{"compound": "monoclinic sodium lithium tantalum oxide (NaLi2Ta3O6)", "space_group": "Cm, monoclinic", "method": "r2SCAN meta-GGA", "remark": "without LO-TO splitting", "top zone-centre optical mode [cm⁻¹]": 644}
{"compound": "tetragonal lanthanum gallium silicide (LaGa6Si)", "space_group": "P4/mmm, tetragonal", "method": "PET-MAD-S 1.6 (machine-learned potential)", "remark": "without LO-TO splitting", "top zone-centre optical mode [cm⁻¹]": 255}
{"compound": "MgNiTh2N4", "space_group": "Pmm2", "method": "r2SCAN meta-GGA", "remark": "without LO-TO splitting", "top zone-centre optical mode [cm⁻¹]": 601}
{"compound": "Al4P3As", "space_group": "P-4m2", "system": "-1% biaxial strain in the (001) plane", "method": "HSE06 hybrid DFT", "remark": "without LO-TO splitting", "top zone-centre optical mode [cm⁻¹]": 481}